Simulation summary

CaGaSbO5 in C2/c by DFT (r2SCAN) (remark: elastically unstable) => density 5.07 g/cm^3
Fe3Ge in Fm-3m by DFT (r2SCAN) (remark: elastically unstable) => density 8.38 g/cm^3
CaZrO3 in Cmcm by DFT (r2SCAN) => density 4.55 g/cm^3 [observed: CaZrO3 (perovskite type, Pnma): density 4.621 g/cm³ (X-ray cell volume)]
Pd in I4/mmm by DFT (r2SCAN) (remark: elastically unstable) => density 11.7 g/cm^3 [observed: Pd (Fm-3m): density 12.02 g/cm³ (at STP)]
Sr2Pd4ZnSn3 in P-4m2 by DFT (r2SCAN) => density 7.54 g/cm^3
ZrNbAl in I4/mmm by DFT (r2SCAN) (remark: elastically unstable) => density 6.01 g/cm^3
La2AgBiS5 in Pnma by DFT (r2SCAN) => density 5.82 g/cm^3
CoNb2S6 in P-1 by r2SCAN+rVV10 => density 4.24 g/cm^3
C2H12N6O8S2Zn in I-42d by r2SCAN+rVV10 => density 2.01 g/cm^3
Ba3Ti20O40 in C2/m by r2SCAN+U => density 4.36 g/cm^3
MnInF5 in C2/c by r2SCAN+U (remark: elastically unstable) => density 4.25 g/cm^3
Sr2IrPd3As4 in P-4m2 by DFT (r2SCAN) => density 8.31 g/cm^3